DFT results

monoclinic ZrO2 (P21/c), Si on Zr's site next to Ta on Zr's site, charge 0, spin 1/2, about C1 symmetry, nucleus: Ta with 7 O at 1.95 to 2.27 Å, part of the defect, 3.74 Å from the atom with the most spin
functional: DD-PBE0 on HSE06 geometries
remark: this charge is never the stable one
Voronoi atomic spin population ρ: 0.010 electrons